Calculated properties

Crystal	Symmetry	Theory	Shear modulus [GPa]	Young's modulus [GPa]
rhombohedral RaSr₇Al₁₂O₂₄Se₂	No. 160	r2SCAN	35	92
Cs2LiAsO4	Cmc21	r2SCAN	13	35
rhombohedral Y₂Co₁₅Ga₂	No. 166	r2SCAN	62	164
orthorhombic LaSbS₃	No. 19	r2SCAN	20	51